Computed values

formula, symmetry, system, experiment, method, remark, result
ZrMnGe2, P4/nmm, -, -, LDA, -, N(E) within ~0.2 eV of EF 0.448 states/eV per atom; spin polarization around the Fermi energy -0.27 %; largest local spin magnetic moment μ_spin 2.547 Bohr magnetons
dittmarite-type KH2MnPO5, -, -, -, HSE, not the ground state, magnetic moment per atom 0.50 μB per atom
alpha-gadolinium(III) sulfide, -, "Se at the S position (site 3 of 3), substituted fraction x = 1/24", -, HSE, doubtful: it includes the strain energy of another functional's geometry, substitution energy E_sub 0.46 eV
LuCuPbSe3, Cmcm, "Zr substituting for Lu, 1 in 6", -, r2SCAN+rVV10, doubtful: it includes the strain energy of another functional's geometry, substitution energy E_sub 1.66 eV
Mg3Au2Zn4, C2/m, "Hg at the Zn position (next to 2 Au, 6 Mg and 2 Zn), substituted fraction x = 1/16", -, GGA-PBEsol, -, substitution energy E_sub -0.09 eV
Mg6CrMnO8, P4/mmm, "neutral native O interstitial, 32-atom simulation cell, with respect to the elemental phases", -, r2SCAN+rVV10, doubtful: it includes the strain energy of another functional's geometry, E_f 0.66 eV
La6ZnIn, I4/mmm, -, -, LDA, doubtful: it includes the strain energy of another functional's geometry, formation energy per atom -0.17 eV/atom
TiRuFeAl, F-43m, "(1 1 0) surface plane, 4.2 Å slab", -, BEEF-vdW, doubtful, N(E) within ~0.2 eV of EF 0.902 states/eV per atom; spin polarization around the Fermi energy -50.59 %; largest local spin magnetic moment μ_spin 1.864 Bohr magnetons
Cs2IrOCl5, Cmcm, "neutral Ir vacancy, periodic cell with 36 atoms", -, GGA-PBEsol, -, average outward relaxation of the first-neighbor shell around the defect -1.404 Å; largest host-atom relaxation distance 1.606 Å
Ti3Sb, Pm-3m, "(1 1 1) surface plane, 4.7 Å slab", "bulk Ti3Sb (A15, Pm-3n): band gap = 0 eV (a metal, no gap)", r²SCAN, -, theoretical energy band gap 0.00 eV
MgCu5, P6/mmm, "Mn at the Mg position, substituted fraction x = 1/6", -, GGA-PBEsol, -, substitution energy E_sub 1.59 eV
Li5CuO4, C2/m, "(1 0 0) surface plane, 6.7 Å slab", -, GGA-PBEsol, -, electron affinity χ 4.71 eV